## Ti3CuAl3Ge2 in P-62m, hexagonal
r2SCAN results
⟨V_Bader⟩(Ti): 11.4 Å3
⟨V_Bader⟩(Cu): 23.9 Å3
⟨V_Bader⟩(Al): 8.9 Å3
⟨V_Bader⟩(Ge): 26.0 Å3

## Ti3Tc2Ag in P4/mmm
r2SCAN results
Ti–Tc nearest-neighbor distance: 2.61 Å
Ti–Ag nearest-neighbor distance: 2.88 Å

## Zr6Sb2N in C2/m
r2SCAN results
σ_abs/V for a small spherical nanoparticle in water at λ = 400–700 nm: 16 μm²/μm³
σ_abs/V for a small spherical nanoparticle in water at λ = 700–1350 nm: 4.8 μm²/μm³

## Fe3TeO8 in P2
r2SCAN+U results
NV (300 K): 8.8e+19 per cm³
ΔE to next VB (same spin): 0.21 eV
magnitude of the VBM offset between spin channels: 0.24 eV

## C16H16N2O2 in P-1, triclinic
r2SCAN+rVV10 results
electron effective mass: 1.90 m₀

## HfZr2NiCu2Al3 in Amm2
r2SCAN results
formation energy per atom: -0.56 eV atom⁻¹

## SrPdGeN in P4/nmm, tetragonal
r2SCAN results
stiffness matrix element C11: 138 GPa
stiffness matrix element C12: 77.4 GPa
stiffness matrix element C13: 70.9 GPa
stiffness matrix element C33: 200 GPa
stiffness matrix element C44: 42.1 GPa
stiffness matrix element C66: 67.1 GPa

## K4HI2Cl in P2/m
r2SCAN+rVV10 results
electron density-of-states effective mass: 0.82 m₀
effective density of states in the conduction band at 300 K: 1.9e+19 per cm³
gap to the next-higher conduction band: 0.83 eV
valence-band hole effective mass: 9.2 m₀
DOS effective mass m*_DOS (holes): 10 m₀
NV (300 K): 7.9e+20 per cm³